Calculated properties

## ScAlSi (Cmcm)
PET-OMat-S (machine-learned potential) results
formation energy per atom: -0.6 eV atom⁻¹

## TiNi2Si2 (P4/mbm)
LAK results
magnetic moment per atom: 0.1 μB/atom